Computed values

Calculations on RuO4 (#218) with hybrid DFT (HSE06) yield a calculated least direct gap of 3.56 eV. With hybrid DFT (HSE06), we obtain for As16S17 (#3) a calculated least direct gap of 2.96 eV, a density of 2.60 g/cm³ and an energy above competing phases of 8 meV/atom. With hybrid DFT (HSE06), we obtain for SnZnMgO4 (#91) a calculated least direct gap of 4.22 eV, a calculated band gap with spin-orbit coupling of 4.03 eV, a density of 5.63 g/cm³ and an energy above competing phases of -18 meV/atom. With hybrid DFT (HSE06), we obtain for Ba2LaTaO6 (C2/m) a calculated least direct gap of 5.20 eV. Calculations on Bi2K3I6Br3 (#164) with hybrid DFT (HSE06) yield a calculated least direct gap of 2.65 eV and a calculated band gap with spin-orbit coupling of 1.85 eV. Calculations on HfGe2O6 (#136) with hybrid DFT (HSE06) yield a calculated least direct gap of 4.49 eV. Calculations on Ag2SeO4 (#70) with HSEsol yield a calculated least direct gap of 2.37 eV, a calculated band gap with spin-orbit coupling of 2.14 eV, a density of 5.88 g/cm³ and an energy above competing phases of -65 meV/atom. Calculations on WMgSrBaO6 (#216) with DFT (r2SCAN) yield a calculated least direct gap of 3.38 eV. Calculations on Bi2SbTe2 (#12) with hybrid DFT (HSE06) yield a calculated least direct gap of 0.29 eV. Calculations on yttrium aluminium monoclinic (Al2Y4O9) with hybrid DFT (HSE06) yield a calculated least direct gap of 6.12 eV. With hybrid DFT (HSE06), we obtain for ZB InP a calculated least direct gap of 1.42 eV and a calculated band gap with spin-orbit coupling of 1.39 eV. In experiments on it, the band gap is 1.35 eV (sphalerite, at Γ) and the band gap is 1.35 eV (cubic (-43m)). Calculations on benitoite-type CaKP3O9 with hybrid DFT (HSE06) yield a calculated least direct gap of 7.21 eV.